We ran HSE06 (VASP, unrelaxed, k points: 2) on P_Si at the a-Ti0.50(Si,Ge)0.50/Si0.5Ge0.5 contact (sample 6, plane 1, site 3, nearest neighbours: 4 Ti, 2 Si) and found that its segregation energy relative to the bulk is -1.51 eV and its ΔΦBn is -0.082 eV.